Calculations on layered antiperovskite Li7O2Br3 (space group I4/mmm) with G0W0 with the Bethe-Salpeter equation (from r²SCAN) yield a lowest direct exciton energy (G0W0+BSE) of 6.73 eV and a calculated exciton binding energy included in the optical gap of 0.73 eV.
With G0W0 with the Wannier-Mott model (from r²SCAN), we obtain for cesium tin trichloride (CsSnCl3) (space group R3m, #160) a lowest direct exciton energy (G0W0+BSE) of 2.37 eV.
Calculations on Pb5(AsO4)3Cl (space group P6_3/m, #176) with G0W0 with the Bethe-Salpeter equation (from r²SCAN) yield a lowest direct exciton energy (G0W0+BSE) of 4.82 eV and a calculated exciton binding energy included in the optical gap of 0.40 eV.
With G0W0 with the Bethe-Salpeter equation (from r²SCAN), we obtain for double perovskite calcium orthotellurate a lowest direct exciton energy (G0W0+BSE) of 5.33 eV and a calculated exciton binding energy included in the optical gap of 1.28 eV.